monoclinic ordered In0.5Ga0.5S0.25Se0.75 [Cm, no. 8] by PET-OMat-S+D3(BJ) (machine-learned potential) -> frequency of the lowest Γ-point optical mode (negative values denote imaginary frequencies) 41.52 cm^-1
rhombohedral intermetallic NiAgAl2 [R-3m, no. 166] by WC -> frequency of the lowest Γ-point optical mode (negative values denote imaginary frequencies) 74.69 cm^-1
monoclinic ordered Hf0.6Zr0.4S2 [C2/m, no. 12] by SevenNet-l3i5+D3(BJ) (machine-learned potential) -> frequency of the lowest Γ-point optical mode (negative values denote imaginary frequencies) 38.11 cm^-1
orthorhombic intermetallic MnCo3 [Pmmm, no. 47] by PET-OMat-S (machine-learned potential) -> frequency of the lowest Γ-point optical mode (negative values denote imaginary frequencies) 151.8 cm^-1
tetragonal intermetallic NaYAgIn [P4mm, no. 99] by PET-OMat-S (machine-learned potential) -> frequency of the lowest Γ-point optical mode (negative values denote imaginary frequencies) 72.39 cm^-1
BaCa2As2 [Cmc21] by DFT-PBEsol -> frequency of the lowest Γ-point optical mode (negative values denote imaginary frequencies) 55.98 cm^-1
orthorhombic platinum palladium silicide PtPdSi2 [Pmn21, no. 31] by PET-OMat-S (machine-learned potential) -> frequency of the lowest Γ-point optical mode (negative values denote imaginary frequencies) 45.05 cm^-1
trigonal ZnSiN2 [P3m1, no. 156] by PET-MAD-S 1.6+D3(BJ) (machine-learned potential) -> frequency of the lowest Γ-point optical mode (negative values denote imaginary frequencies) 179.4 cm^-1
ScInGa2O6 [P-3m1] by DFT-PBEsol -> frequency of the lowest Γ-point optical mode (negative values denote imaginary frequencies) 95.31 cm^-1, mean high-frequency relative permittivity 4.502
orthorhombic intermetallic CoCuAl2 [Cmmm, no. 65] by MACE-MPA-0 (machine-learned potential) -> frequency of the lowest Γ-point optical mode (negative values denote imaginary frequencies) 50.97 cm^-1
WMoSSe3 [Pmn21] by PBE+D3(BJ) -> frequency of the lowest Γ-point optical mode (negative values denote imaginary frequencies) 28.27 cm^-1
monoclinic TiNbCN [C2/m, no. 12] by PET-MAD-S 1.6 (machine-learned potential) -> frequency of the lowest Γ-point optical mode (negative values denote imaginary frequencies) 165.9 cm^-1
tetragonal BVS4 [I-4, no. 82] by DFT-PBEsol -> frequency of the lowest Γ-point optical mode (negative values denote imaginary frequencies) 66.97 cm^-1
monoclinic ordered Hf0.8Zr0.2Se2 [C2/m, no. 12] by MACE-MPA-0+D3(BJ) (machine-learned potential) -> frequency of the lowest Γ-point optical mode (negative values denote imaginary frequencies) 49.00 cm^-1
rhombohedral ordered In0.2Ga0.4Al0.4As [R3m, no. 160] by DFT (LDA) -> frequency of the lowest Γ-point optical mode (negative values denote imaginary frequencies) 38.27 cm^-1
monoclinic magnesium zinc oxide Mg5Zn2O7 [C2/m, no. 12] by rigid-ion Morse (force field) -> frequency of the lowest Γ-point optical mode (negative values denote imaginary frequencies) 162.3 cm^-1
SnSi2Ge3 [Imm2] by SevenNet-0 (machine-learned potential) -> frequency of the lowest Γ-point optical mode (negative values denote imaginary frequencies) 66.68 cm^-1
monoclinic vanadium molybdenum hydride VMoH [Cm, no. 8] by SevenNet-0 (machine-learned potential) -> frequency of the lowest Γ-point optical mode (negative values denote imaginary frequencies) 115.8 cm^-1
tetragonal intermetallic MnAuZn2 [P4/mmm, no. 123] by DFT-PBEsol -> frequency of the lowest Γ-point optical mode (negative values denote imaginary frequencies) 76.29 cm^-1
Ru2PtNi [P4mm] by DFT-PBE -> frequency of the lowest Γ-point optical mode (negative values denote imaginary frequencies) 104.9 cm^-1
Al2PAs [R3m] by DFT-PBEsol -> frequency of the lowest Γ-point optical mode (negative values denote imaginary frequencies) 85.15 cm^-1
tetragonal barium iron cobalt arsenide BaFeCoAs2 [I-4m2, no. 119] by MACE-MPA-0 (machine-learned potential) -> frequency of the lowest Γ-point optical mode (negative values denote imaginary frequencies) 97.21 cm^-1
SrAgNiAs2 [I-4m2] by DFT-PBEsol -> frequency of the lowest Γ-point optical mode (negative values denote imaginary frequencies) 35.34 cm^-1
ScNbB2 [Pmn21] by PET-MAD-S 1.6 (machine-learned potential) -> frequency of the lowest Γ-point optical mode (negative values denote imaginary frequencies) 178.1 cm^-1
tetragonal SrCdSbF [P4/nmm, no. 129] by PET-MAD-S 1.6 (machine-learned potential) -> frequency of the lowest Γ-point optical mode (negative values denote imaginary frequencies) 57.06 cm^-1
trigonal InGa2As2Sb [P3m1, no. 156] by DFT-PBEsol -> frequency of the lowest Γ-point optical mode (negative values denote imaginary frequencies) 41.13 cm^-1
Cd2HgZn2S5 [R3m] by Stillinger-Weber (force field) -> frequency of the lowest Γ-point optical mode (negative values denote imaginary frequencies) 44.86 cm^-1
orthorhombic ScVSiGe [Pmc21, no. 26] by PET-OMAD-S (machine-learned potential) -> frequency of the lowest Γ-point optical mode (negative values denote imaginary frequencies) 114.3 cm^-1
trigonal ordered Cd0.5Hg0.5Se0.5Te0.5 [P3m1, no. 156] by PET-OMat-S (machine-learned potential) -> frequency of the lowest Γ-point optical mode (negative values denote imaginary frequencies) 23.43 cm^-1
hexagonal intermetallic RuNiAl6 [P-6m2, no. 187] by DFT (LDA) -> frequency of the lowest Γ-point optical mode (negative values denote imaginary frequencies) 98.64 cm^-1
Fe2CoNi [Cm] by EAM (force field) -> frequency of the lowest Γ-point optical mode (negative values denote imaginary frequencies) 111.6 cm^-1
monoclinic tantalum niobium tungsten carbide Ta2Nb3WC6 [C2/m, no. 12] by PET-OMAD-S (machine-learned potential) -> frequency of the lowest Γ-point optical mode (negative values denote imaginary frequencies) -63.52 cm^-1